Calculated properties

With r²SCAN+rVV10 with HSE06 band edges, we obtain for R-3m KErS2(10-14) on P63/mmc MoTe2(0001), fit 2 (remark: 4f levels left out) a valence-band edge of the film above that of the substrate of -0.313 eV and a conduction-band edge of the film above that of the substrate of 1.68 eV.

Calculations on an orthorhombic NdScO3(001)/tetragonal CuInSe2(110) stack with r²SCAN+rVV10 with HSE06 band edges (remark: 4f levels left out) yield a valence-band edge of the film above that of the substrate of -2.07 eV and a conduction-band edge of the film above that of the substrate of 3.31 eV.